r2SCAN gives Y5In4 [Pnma, orthorhombic] a ρ_calc of 5.80 g/cm^3, an E_compound − E_competing phases of 8 meV per atom, a cohesive energy of 3.95 eV per atom and a DOS at E_F of 0.79 per eV per atom.

r2SCAN+rVV10 gives Ni5Zn3GaAs [P4mm, tetragonal] a ρ_calc of 8.53 g/cm^3, an E_compound − E_competing phases of 112 meV per atom, a cohesive energy of 3.75 eV per atom and a DOS at E_F of 0.52 per eV per atom.

r2SCAN predicts that Hf2Ru5OsAl4 [P-3m1, trigonal] (remark: the magnetic order is undecided) has a magnetization M of 0.00 μ_B/atom.

HSE06 gives KSr2Y2Ge2O8(AsO4) [Ibca, orthorhombic] a V/N of 14.3 Å^3/atom.

r2SCAN predicts that ZnAl2As2Te [Cmc21, orthorhombic] has a shear elastic modulus of 36 GPa and a Young's modulus of 90 GPa.

r2SCAN gives FrSm63 [Fm-3m] a ρ_calc of 7.34 g/cm^3 and a DOS at E_F of 1.27 per eV per atom.

r2SCAN gives Sc6Hf4C8Bi [P2/m, monoclinic] a bulk elastic modulus of 118 GPa.

r2SCAN+rVV10 gives the (331) surface of K7Sc8SbSe18 [C2/m] a valence band maximum below the vacuum level of 4.90 eV.

r2SCAN+rVV10 predicts that MgSe (magnesium selenide) [I4/m, tetragonal] (spin-unpolarized) has a ρ_calc of 4.06 g/cm^3 and a cohesive energy of 3.69 eV per atom. In experiments on MgSe (phase not stated), the density is 4.21 g/cm³ and the cohesive energy is 662 kJ/mol, or 3.43 eV per atom (heats of formation).

r2SCAN gives AgGa11O17 [Cmcm, orthorhombic] a V/N of 11.8 Å^3/atom.

r2SCAN predicts that Li3InGeSe5 [Pna21] has a magnetization M of 0.00 μ_B/atom.

r2SCAN+rVV10 predicts that Ta2CSeS [P321, trigonal] has a magnetization M of 0.00 μ_B/atom.

r2SCAN predicts that Li4MgO3 [R-3m] has a bulk elastic modulus of 106 GPa.

r2SCAN predicts that the (110) surface of Pd3AuN [Pm-3m] has a vacuum work function of 4.73 eV.

HSE06 gives SrCdZn3Se5 [P213] a calculated E_g of 2.23 eV.

HSE06 gives LiCa7La16Sn8O48 [P-1, triclinic] a calculated E_g of 0.00 eV.

HSE06 gives SiC (silicon carbide) [Ima2, orthorhombic] a magnetization M of 0.00 μ_B/atom.

r2SCAN predicts that a (0001)-oriented surface of LiYO2 [R-3m, rhombohedral] has a specific surface energy of 0.39 J/m2.

r2SCAN predicts that Ir19Al16Si26 [C2, monoclinic] has a bulk elastic modulus of 187 GPa.

r2SCAN gives Cs2Na10Pt13Cu10 [C2/m, monoclinic] a magnetization M of 0.00 μ_B/atom.

HSE06 gives CaCu4S3 [R-3m, rhombohedral] a calculated E_g of 1.32 eV.

r2SCAN predicts that marcasite-type ruthenium diarsenide [Pnnm, orthorhombic] has a magnetization M of 0.00 μ_B/atom.

r2SCAN predicts that Y2Zr7N10 [P-1, triclinic] has a V/N of 13.1 Å^3/atom.

r2SCAN predicts that RuPtZn6 [Fm-3m] has a shear elastic modulus of 50 GPa and a Young's modulus of 134 GPa.